Simulation summary

H-passivated Ge(110) slab, one H per top Ge atom, with 4.4 H per square nanometre adsorbed on it, reaction 1/2 H2(g) → H(surface), 1.36 nm² cell; HSE06//r2SCAN+rVV10 (remark: r2SCAN+rVV10 missed its lab check on metals; a rebuilt layer, which a real surface needn't reach); integral reaction energy at this coverage, averaged from zero coverage: 0.18 eV
initially bare (100) surface of ZrN after replacing 2.4 N per nm² with 3 Cl each, reaction N(surface) + 3 HCl(g) → 3 Cl(surface) + NH3(g), 0.84 nm² cell; r2SCAN+rVV10 (remark: not checked against measurements); integral reaction energy at this coverage, averaged from zero coverage: -4.45 eV; interval-averaged reaction energy (coverage from 1.2/nm² to the current coverage): -3.99 eV
initially bare Si(100), with buckled dimers (p(2×2)), after adsorbing 6.8 S per nm², reaction 1/2 S2(g) → S(surface), 1.18 nm² cell; RPBE//r2SCAN+rVV10 (remark: r2SCAN+rVV10 missed its lab check on metals; a rebuilt layer, which a real surface needn't reach); integral reaction energy at this coverage, averaged from zero coverage: -2.00 eV; interval-averaged reaction energy (coverage from 3.4/nm² to the current coverage): -2.03 eV
(0001) surface of α-quartz SiO2 at 9.7 F nm⁻², after substitution of 4.2 O nm⁻² by 2 F apiece, reaction O(surface) + F2(g) → 2 F(surface) + 1/2 O2(g), 1.44 nm² cell; RPBE//r2SCAN+rVV10 (remark: not checked against measurements); integral reaction energy at this coverage, averaged from zero coverage: -3.73 eV
Au(111) slab, initially bare, with O surface coverage of 6.9 atoms per square nanometre, reaction O(g) → O(surface), 0.87 nm² cell; rev-vdW-DF2//r2SCAN+rVV10 (remark: r2SCAN+rVV10 missed its lab check; a rebuilt layer, which a real surface needn't reach); integral reaction energy at this coverage, averaged from zero coverage: -3.25 eV
diamond(100)-(2×1), with one H on each dimer atom, after replacing 11.9 H per nm² by Cl, reaction H(surface) + 1/2 Cl2(g) → Cl(surface) + 1/2 H2(g), 1.01 nm² cell; HSE06//r2SCAN+rVV10 (remark: r2SCAN+rVV10 missed its lab check on metals); integral reaction energy at this coverage, averaged from zero coverage: 0.83 eV
CoSi2(111) with Si–Co–Si trilayer termination and 3.6 Br atoms nm⁻² adsorbed on the initially clean surface, reaction Br(g) → Br(surface), 1.10 nm² cell; r2SCAN+rVV10 (remark: not checked against measurements); integral reaction energy at this coverage, averaged from zero coverage: -3.07 eV
Ru(10-10) slab, initially bare, with S surface coverage of 2.2 atoms per square nanometre, reaction S(g) → S(surface), 0.92 nm² cell; r2SCAN+rVV10 (remark: this method missed its lab check; r2SCAN+rVV10's magnetism here may be an artefact); integral reaction energy at this coverage, averaged from zero coverage: -6.17 eV
rearranged form of bare β-Si3N4(0001), after adsorbing 1.3 HF per nm², reaction HF(g) → HF(surface, split or whole), 1.50 nm² cell; (RPA+rSE)@PBEsol//r2SCAN+rVV10 (remark: not checked against measurements; its edge-sharing tetrahedra may be unusually reactive); integral reaction energy at this coverage, averaged from zero coverage: -4.15 eV
GaAs(110) + 3.0 Cl/nm² (adsorbed on the bare surface), reaction HCl(g) → Cl(surface) + 1/2 H2(g), 1.35 nm² cell; HSE06//r2SCAN+rVV10 (remark: r2SCAN+rVV10 missed its lab check on metals; a rebuilt layer, which a real surface needn't reach); integral reaction energy at this coverage, averaged from zero coverage: -0.82 eV